Simulation summary

compound; symmetry; functional; surface energy γ [J m-2]
tetragonal ScAuBa2O4(101); P4/mmm; DFT (r2SCAN); 0.88